First-principles data

Within r²SCAN+rVV10, CHF3 adsorbed on bare bixbyite Y2O3(111) (coverage 0.52 per nm², intact) (remark: not checked against measurements) is found to have an adsorption energy (negative if bound) of -0.77 eV.